First-principles data

- ordered LaCI0.5Br0.5, point defect Br_I⁰ in a sheet, 24-atom cell, μ_i = μ_i(pure element): DFT (r2SCAN) (remark: doubtful: it includes the strain energy of another functional's geometry) formation energy -0.7 eV
- Cs2LiInBr6 in Fm-3m, neutral Cs vacancy, 30-atom cell, from the pure elements: SevenNet-0 (machine-learned potential) formation energy 3.7 eV